Simulation summary

NiRh2Ir [I4/mmm] was studied in DFT (r2SCAN), where its real part of the dielectric function at 633 nm equals -32 and its optical dielectric constant (imaginary part, 633 nm) equals 39. Within r2SCAN+rVV10, Cd2ZnTe2Se [No. 36] is found to have an electron effective mass along c of 0.10 mₑ, a conduction-band effective mass along a of 0.11 mₑ and an effective mass of electrons along the crystallographic b axis of 0.11 mₑ. Ni2MnGa [No. 139] was studied in DFT (r2SCAN), where its mean ε2 over 800–2500 nm (interband only, no Drude term) equals 8.9. Within DFT (r2SCAN), Zn9In3Ga2 [No. 71] is found to have a 4s orbital population per Ga atom (occupied states) of 1.6, an E_F-referenced center of mass of the occupied Ga 4s partial DOS of -6.27 eV, a 4p orbital population per Ga atom (occupied states) of 2.9 and an E_F-referenced center of mass of the occupied Ga 4p partial DOS of -3.71 eV. Within r2SCAN shifted to the HSE06 gap, Na2CdUS4 [No. 10] is found to have a static refractive index n(0) of 2.21, an electronic contribution to the dielectric constant of 4.90, a RI at 589 nm of 2.31, a Δn (long-wavelength limit) of 0.195, a Δn at 589 nm of 0.272 and a photon energy at which the direct absorption coefficient reaches 1 μm⁻¹ of 2.94 eV. Tl2GeIBrCl2 [I4mm] was studied in r2SCAN+rVV10, where its density-of-states mass of conduction electrons equals 0.94 mₑ, its conduction-band effective DOS at 300 K equals 2.3e+19 cm⁻³, its CB1–CB2 separation equals 0.00 eV, its effective mass (holes) equals 0.19 mₑ, its hole DOS effective mass equals 0.47 mₑ and its valence band effective density of states N_v at 300 K equals 8.1e+18 cm⁻³. The 193Ir Mössbauer spectrum of Sc2Ir3Ga [P-3m1] was studied in DFT (r2SCAN), where its site-averaged isomer shift δ_IS (rel. to Ir metal) equals 0.04 mm/s. CsCeMnO3 [No. 63] was studied in r2SCAN+U, where its electron effective mass equals 0.44 mₑ.